Calculated properties

Crystal, Space group, Theory, E_f [eV atom⁻¹]
LiAg2Br3, Cmmm, WC, -0.8